Computed values

## triclinic SSe$_{2}$ [P1]
PBE+D3(BJ) results
remark: doubtful
enthalpy of mixing ΔH$_{mix}$ with respect to pure P3121 selenium and P3121 sulfur: 27.15 meV per atom

## monoclinic S$_{2}$Se [C2]
PBE0 results
remark: doubtful: it includes the strain energy of another functional's geometry
enthalpy of mixing ΔH$_{mix}$ with respect to pure P3121 selenium and P3121 sulfur: 35.12 meV per atom